{"formula": "ScTiSbO6", "sg": "P-31c", "case": "T = 300 K", "xc": "r²SCAN", "frequency ω at which the normalized cumulative κL reaches 50% [cm-1]": 74, "frequency ω at which the normalized cumulative κL reaches 90% [cm-1]": 223}
{"formula": "SrNiPuO6", "sg": "C2/c", "case": "T = 300 K", "xc": "r2SCAN+U", "frequency ω at which the normalized cumulative κL reaches 50% [cm-1]": 54, "frequency ω at which the normalized cumulative κL reaches 90% [cm-1]": 122}
{"formula": "Ca5Sb2Te2", "sg": "Cmce", "case": "at 300 K", "xc": "r2SCAN+rVV10", "frequency ω at which the normalized cumulative κL reaches 50% [cm-1]": 35, "frequency ω at which the normalized cumulative κL reaches 90% [cm-1]": 110}
{"formula": "BiSbTe3", "sg": "R3m", "case": "at 600 K", "xc": "r2SCAN+rVV10", "frequency ω at which the normalized cumulative κL reaches 50% [cm-1]": 26, "frequency ω at which the normalized cumulative κL reaches 90% [cm-1]": 85}
{"formula": "BeS", "sg": "P42/mnm", "case": "at 300 K", "xc": "r²SCAN", "frequency ω at which the normalized cumulative κL reaches 50% [cm-1]": 134, "frequency ω at which the normalized cumulative κL reaches 90% [cm-1]": 251}
{"formula": "In4As3P", "sg": "Pmm2", "case": "T = 600 K", "xc": "r2SCAN+rVV10", "frequency ω at which the normalized cumulative κL reaches 50% [cm-1]": 34, "frequency ω at which the normalized cumulative κL reaches 90% [cm-1]": 71}
{"formula": "Cd2SeS", "sg": "P3m1", "case": "T = 300 K", "xc": "r2SCAN+rVV10", "frequency ω at which the normalized cumulative κL reaches 50% [cm-1]": 29, "frequency ω at which the normalized cumulative κL reaches 90% [cm-1]": 65}
{"formula": "PdF2-type CoF2", "case": "T = 300 K", "xc": "r2SCAN+U", "frequency ω at which the normalized cumulative κL reaches 50% [cm-1]": 78, "frequency ω at which the normalized cumulative κL reaches 90% [cm-1]": 209}
{"formula": "quartz-type GaPO4", "case": "T = 300 K", "xc": "r²SCAN", "frequency ω at which the normalized cumulative κL reaches 50% [cm-1]": 49, "frequency ω at which the normalized cumulative κL reaches 90% [cm-1]": 121}
{"formula": "ScPSe2S2", "sg": "P-1", "case": "T = 600 K", "xc": "r2SCAN+rVV10", "frequency ω at which the normalized cumulative κL reaches 50% [cm-1]": 34, "frequency ω at which the normalized cumulative κL reaches 90% [cm-1]": 113}
{"formula": "Ba3ZrIr2O9", "sg": "P63/mmc", "case": "T = 300 K", "xc": "r²SCAN", "frequency ω at which the normalized cumulative κL reaches 50% [cm-1]": 57, "frequency ω at which the normalized cumulative κL reaches 90% [cm-1]": 205}
{"formula": "NiPd3Si4", "sg": "P21/m", "case": "at 300 K", "xc": "r²SCAN", "frequency ω at which the normalized cumulative κL reaches 50% [cm-1]": 59, "frequency ω at which the normalized cumulative κL reaches 90% [cm-1]": 134}